First-principles data

When P on S's site in zinc-blende ZnS (F-43m) is calculated with DFT-HSE06, the distance from the P atom to its nearest neighbour, S (charge +1) is 2.22 Å, the displacement of the P atom from the lattice site (charge +1) is 0.59 Å, the distance from the P atom to its nearest neighbour, Zn (charge 0) is 2.30 Å and the displacement of the P atom from the lattice site (charge 0) is 0.07 Å.